[r²SCAN molecular dynamics] monolayer MoS2 with 5.7 O per nm² added, recoil ejection of S from the surface, kick along the outward normal to the S atom, which has 2 S-Mo and 1 S-S bonds to the surface and lies 4.55 Å below the highest atom, 1.40 nm² cell at 0 K, one trajectory after a recoil of 6.802 eV: largest force drawing S back toward the surface = 3.64 eV/Å, sulfur height increase Δh at peak force = 0.71 Å, off-normal flight angle at the point of S escape = 35 deg, parallel kinetic energy E∥ of S on clearing the surface = 0.46 eV, instantaneous kinetic energy of the substrate atoms as the S breaks clear = 1.29 eV, max atomic displacement (slab atoms, at the time of S escape) = 1.26 Å